Calculated properties

Calculations on L12 AlZr3(111) (thickness t = 5.1 Å) with BLYP (remark: doubtful: it includes the strain energy of another functional's geometry) yield a surface energy per unit area of 1.4 J/m^2. With PET-OMAD-S (machine-learned potential), we obtain for Ti3Hf2N5 (space group Immm) an enthalpy of formation of -1.9 eV per atom. Experimentally, Mg (phase not stated) has a work function of 3.66 eV (relatively uncertain value, photoemission). With DFT (r2SCAN), we obtain for Mg(311) (space group Fm-3m) (thickness t = 6.8 Å) an electron work function of 3.6 eV. With DFT-PBE, we obtain for PbSiGe2(11-20) (space group P3m1) (thickness t = 8.3 Å) an E_vac − E_CBM of 4.4 eV. With DFT-PBEsol, we obtain for a neutral V(Si) center in Ge3SiO8 (space group C2/m) (periodic cell with 48 atoms) (remark: doubtful: the moment doesn't fit the electron count, so bands are partly filled on this k-mesh) a total spin magnetic moment of the cell of 3.475 μB and a maximum atom-resolved spin moment of 0.374 μB. Calculations on AlBNAs(11-20) (space group R3m) (thickness t = 8.1 Å) with DFT-PBEsol yield a theoretical direct gap Eg,dir of 0.895 eV. With DFT-PBE, we obtain for La4Mn3FeSi4 (space group I-42m) (remark: doubtful: it includes the strain energy of another functional's geometry) an alloy formation enthalpy from the P4/nmm parent compounds LaFeSi and LaMnSi of 9.291 meV atom⁻¹. Calculations on a neutral V(Ge) center (site 6 of 8) in SiGe2 (space group P3m1) (supercell of 36 atoms, under germanium-rich conditions) with DFT (r2SCAN) (remark: doubtful) yield a defect formation enthalpy ΔHf of 2.7 eV. Calculations on CdAs(001) (space group Pbca) (thickness t = 12.2 Å) with PBE+D3(BJ) (remark: doubtful: it includes the strain energy of another functional's geometry) yield a surface energy per unit area of 0.6 J/m^2. With DFT (r2SCAN), we obtain for an As(S) center (12-fold site) in PbCl2-type ThS2 (space group Pnma) (substitution level 1/16) (remark: doubtful) a theoretical largest eigenvalue gap in the neighborhood of the Fermi level of 0.843 eV. Calculations on a Ge(As) center (site 2 of 2) in Al4PAs3 (space group Pmm2) (substitution level 1/12) with PBE+D3(BJ) (remark: doubtful: it includes the strain energy of another functional's geometry) yield an energy of substitution of 1.9 eV. With DFT-PBE, we obtain for MnNa2Cl4(010) (space group Pbam) (thickness t = 12.0 Å) a maximum atom-resolved spin moment of 4.323 μB.